AuSn (100) in Pnma, no. 62 (4.3 Å film) was studied in PET-OMAD-S (machine-learned potential), where its surface energy equals 0.62 J m⁻².
Within r2SCAN+rVV10, the (11-20) surface of SrNi2F6 in P-31m (10.4 Å film) (remark: doubtful: it includes the strain energy of another functional's geometry) is found to have a surface energy of 0.85 J m⁻².
Heusler NbNi2Ga (110) (8.4 Å film) was studied in GGA-PBEsol, where its surface energy equals 2.08 J m⁻².
Within r2SCAN+SOC, LaY5Bi6 (010) in C2/m, no. 12 (20.0 Å film) (remark: doubtful: it includes the strain energy of another functional's geometry) is found to have a surface energy of 1.03 J m⁻².
GaAl4P2Sb3 (010) in Cm, no. 8 (8.3 Å film) was studied in r2SCAN meta-GGA, where its surface energy equals 0.67 J m⁻².
The (010) surface of Sc2HfNiCu2Al3 in Amm2 (17.9 Å film) was studied in HSE06 hybrid DFT (remark: doubtful: it includes the strain energy of another functional's geometry), where its surface energy equals 1.80 J m⁻².
Within r2SCAN+D3(BJ), Sc4CS3 (100) in I4/mmm, no. 139 (12.6 Å film) (remark: doubtful: it includes the strain energy of another functional's geometry) is found to have a surface energy of 0.96 J m⁻².
NbAu2 (11-20) in P6/mmm, no. 191 (6.9 Å film) was studied in rev-vdW-DF2 (remark: doubtful: it includes the strain energy of another functional's geometry), where its surface energy equals 2.09 J m⁻².
The (010) surface of Y2IrSi in Amm2 (6.2 Å film) was studied in GGA-PBEsol, where its surface energy equals 1.48 J m⁻².
YZnSbO (100) in P4/nmm, no. 129 (6.1 Å film) was studied in BEEF-vdW (remark: doubtful: it includes the strain energy of another functional's geometry), where its surface energy equals 0.78 J m⁻².
Within BEEF-vdW, Y4RuCu3 (110) in P4/mmm, no. 123 (9.6 Å film) (remark: doubtful: it includes the strain energy of another functional's geometry) is found to have a surface energy of 1.21 J m⁻².
The (11-20) surface of Al2PAs in R-3m (7.2 Å film) was studied in HSE06 hybrid DFT (remark: doubtful: it includes the strain energy of another functional's geometry), where its surface energy equals 0.61 J m⁻².
Within PET-OMAD-S+D3(BJ) (machine-learned potential), the (010) surface of BeCuGaSe3 in Cm (3.8 Å film) is found to have a surface energy of 0.64 J m⁻².
Within BEEF-vdW, Zr6C3O2 (110) in C2/m, no. 12 (9.4 Å film) (remark: doubtful: it includes the strain energy of another functional's geometry) is found to have a surface energy of 2.49 J m⁻².
Within GGA-PBEsol, Pd4Bi3 (101) in I4/mmm, no. 139 (7.0 Å film) is found to have a surface energy of 0.96 J m⁻².
LuFeNO (110) in P4/mmm, no. 123 (6.9 Å film) was studied in PET-OMat-S (machine-learned potential), where its surface energy equals 0.84 J m⁻².
Au2Ag (100) in Cmcm, no. 63 (10.2 Å film) was studied in GGA-PBEsol, where its surface energy equals 1.16 J m⁻².
A (010)-oriented surface of cesium tin fluoride (CsSnF3) in Pnma, no. 62 (9.0 Å film) was studied in PET-MAD-S 1.6 (machine-learned potential), where its surface energy equals 0.17 J m⁻².
CsPbTlCl6 (11-20) in P312, no. 149 (7.2 Å film) was studied in GGA-PBEsol, where its surface energy equals 0.09 J m⁻².
The (001) surface of Pb3S2I2 in C2/m (16.2 Å film) was studied in GGA-PBEsol, where its surface energy equals 0.07 J m⁻².
Within GGA-PBEsol, KTlCl4 (001) in I41/a, no. 88 (11.3 Å film) is found to have a surface energy of 0.08 J m⁻².
The (0001) surface of Zr2CuZn6 in P-3m1 (11.0 Å film) was studied in r2SCAN meta-GGA, where its surface energy equals 1.33 J m⁻².
Within HSEsol, La2AuZnSi2 (11-20) in P-6m2, no. 187 (10.6 Å film) (remark: doubtful: it includes the strain energy of another functional's geometry) is found to have a surface energy of 1.40 J m⁻².
Within MACE-MPA-0 (machine-learned potential), ZrPd2Al5 (100) in I4/mmm, no. 139 (6.1 Å film) is found to have a surface energy of 1.55 J m⁻².
Within SevenNet-l3i5 (machine-learned potential), the (11-20) surface of InTeS2 in R-3m (7.5 Å film) is found to have a surface energy of 0.13 J m⁻².
Within r2SCAN meta-GGA, the (110) surface of RhGaSb in F-43m (10.8 Å film) is found to have a surface energy of 0.92 J m⁻².
Within PET-OMat-S (machine-learned potential), the (100) surface of AlB2N2P in I-4m2 (4.5 Å film) is found to have a surface energy of 1.57 J m⁻².
The (0001) surface of Li2NiO2 in P-3m1 (14.8 Å film) was studied in MACE-MPA-0 (machine-learned potential), where its surface energy equals 0.54 J m⁻².
Within HSE12s, Fe2Co (110) in I4/mmm, no. 139 (7.9 Å film) (remark: doubtful: it includes the strain energy of another functional's geometry) is found to have a surface energy of 2.29 J m⁻².
Within GGA-PBEsol, Hf5Fe4Zn (110) in P4/mmm, no. 123 (4.4 Å film) is found to have a surface energy of 2.12 J m⁻².
RuCo2Ni2Al5 (010) in Amm2, no. 38 (4.0 Å film) was studied in HSE06 hybrid DFT (remark: doubtful: it includes the strain energy of another functional's geometry), where its surface energy equals 2.02 J m⁻².
Within MS0, the (110) surface of Ta3Cr in P4/mmm (8.9 Å film) (remark: doubtful: it includes the strain energy of another functional's geometry) is found to have a surface energy of 2.64 J m⁻².